Within HSE06 on r2SCAN geometries, an O atom (bonded to 1 In and 2 Ga; 2.31 Å from the defect) at an O vacancy (charge +2; the missing O was bonded to 1 In, 1 Ga and 1 Zn; nearest metals Zn at 2.0 Å, Ga at 2.3 Å, In at 2.5 Å, Ga at 3.1 Å and Ga at 3.3 Å) in amorphous form of InGaZnO4 (remark: such values missed their lab check; a learned potential made the glass) is found to have a ¹⁷O quadrupolar coupling constant C_Q of 6.13 MHz.